First-principles data

| crystal | space group | theory | distance between the nearest silicon and oxygen atoms [Å] | distance between the nearest iron and oxygen atoms [Å] | distance between the nearest lithium and oxygen atoms [Å] |
|---|---|---|---|---|---|
| LiFeSiO4 | Pc | r²SCAN+U | 1.63 | 1.88 | 1.92 |